Computed values

Q: What does r2SCAN meta-GGA give for Ga incorporated on the Zr sublattice next to Al incorporated on the Zr sublattice in monoclinic zirconia (P21/c) (defect charge of -2)?
A: The Bader charge on a single Zr atom at 3.0 Å from the defect centre is 2.66 e, the Bader charge on a single O atom at 3.0 Å from the defect centre is -1.42 e, the Bader charge on a single O atom at 3.4 Å from the defect centre is -1.30 e, the mean QTAIM charge q(O) of 2 atoms 3.8 Å from the centre of the defect is -1.42 e, the Bader charge on a single O atom at 3.9 Å from the defect centre is -1.31 e and the Bader charge on a single Zr atom at 3.9 Å from the defect centre is 2.65 e.